Crystal & Case & Functional & Remark & Result \\
\hline
single oxygen vacancy with an added NH unit near the amorphous SiO2/amorphous InGaZnO4 heterointerface & 1.3 Å into the a-InGaZnO4 from interface 1 & DFT (r2SCAN) & one site in one model; includes a wider rearrangement of the stack; not checked against measurements & Eb (positive if bound) relative to an isolated NH radical at fixed charge +1 3.89 eV \\
single oxygen vacancy with an added NH unit near the amorphous HfO2/amorphous InGa3Zn2O8 heterointerface & 0.2 Å into the a-HfO2 from interface 1 & DFT (r2SCAN) & one site in one model; includes a wider rearrangement of the stack; a lower structure may be missing; the passivant doesn't stay bonded at the defect; not checked against measurements & Eb (positive if bound) relative to an isolated NH radical at fixed charge +2 2.20 eV; binding energy EB relative to the NH radical in vacuum (electron chemical potential at the VBM of amorphous InGa3Zn2O8, positive means bound) 5.91 eV; binding energy relative to an isolated NH radical (positive if bound) with the Fermi level at midgap of amorphous InGa3Zn2O8 4.20 eV; energy released on capture of a gas-phase NH radical (EF = E_VBM + Eg in amorphous InGa3Zn2O8) 2.49 eV \\
single oxygen vacancy with an added NH unit near the amorphous HfO2/amorphous In2O3 heterointerface & 2.4 Å into the a-In2O3 from interface 1 & DFT (r2SCAN) & one site in one model; a lower structure may be missing; the passivant doesn't stay bonded at the defect; includes a wider rearrangement of the stack; not checked against measurements & binding energy EB relative to the NH radical in vacuum (electron chemical potential at the VBM of amorphous In2O3, positive means bound) 3.14 eV; binding energy relative to an isolated NH radical (positive if bound) with the Fermi level at midgap of amorphous In2O3 2.01 eV \\
single oxygen vacancy with an added NH unit near the amorphous Al2O3/amorphous InGaZnO4 heterointerface & 1.5 Å into the a-InGaZnO4 from interface 1 & HISS & one site in one model; a nearby site is lower; a lower state of another sort isn't counted; a lower structure may be missing; not checked against measurements & Eb (positive if bound) relative to an isolated NH radical at fixed charge +2 3.63 eV; binding energy relative to an isolated NH radical (positive if bound) with the Fermi level at midgap of amorphous InGaZnO4 3.63 eV \\